- SrZn2P2 (P-3m1): r2SCAN+rVV10 largest eigenvalue of κ_lat (r2SCAN, phonon BTE, T = 300 K) 10.25 W m-1 K-1
- AlSiAs (R3m): r2SCAN largest eigenvalue of κ_lat (r2SCAN, phonon BTE, T = 300 K) 69.49 W m-1 K-1
- Li2Mg3Ti6O16 (P21): r2SCAN largest eigenvalue of κ_lat (r2SCAN, phonon BTE, T = 300 K) 4.93 W m-1 K-1
- SnLiN (P6₃mc): r2SCAN+rVV10 largest eigenvalue of κ_lat (r2SCAN, phonon BTE, T = 300 K) 9.76 W m-1 K-1
- γ-Y2Si2O7 (P21/c): r2SCAN largest eigenvalue of κ_lat (r2SCAN, phonon BTE, T = 300 K) 6.57 W m-1 K-1
- HfSnO4 (P2/c), temperature: 300: r2SCAN largest eigenvalue of κ_lat (r2SCAN, phonon BTE, T = 300 K) 18.52 W m-1 K-1, κL (avg., isotopically pure, 300 K, r2SCAN-BTE) 16.00 W m-1 K-1, proportion of heat-carrying phonon scattering due to four-phonon interactions in an r2SCAN BTE calculation at 300 K 2.6 %, phonon mean free path at 50% cumulative lattice thermal conductivity at 300 K (BTE, r2SCAN) 74.1 nm, lattice thermal conductivity along the a axis at 300 K from the Boltzmann transport equation with r2SCAN 16.80 W m-1 K-1, lattice thermal conductivity along the b axis at 300 K (BTE, r2SCAN) 12.35 W m-1 K-1
- ZnHgSi₂As₄ (I4̄): r2SCAN+rVV10 largest eigenvalue of κ_lat (r2SCAN, phonon BTE, T = 300 K) 5.10 W m-1 K-1
- double perovskite TaInSr₂O₆, temperature: 300: r2SCAN largest eigenvalue of κ_lat (r2SCAN, phonon BTE, T = 300 K) 4.16 W m-1 K-1, κL (avg., isotopically pure, 300 K, r2SCAN-BTE) 4.03 W m-1 K-1, proportion of heat-carrying phonon scattering due to four-phonon interactions in an r2SCAN BTE calculation at 300 K 9.0 %, phonon mean free path at 50% cumulative lattice thermal conductivity at 300 K (BTE, r2SCAN) 24.5 nm, lattice thermal conductivity along the a axis at 300 K from the Boltzmann transport equation with r2SCAN 3.98 W m-1 K-1, lattice thermal conductivity along the b axis at 300 K (BTE, r2SCAN) 3.93 W m-1 K-1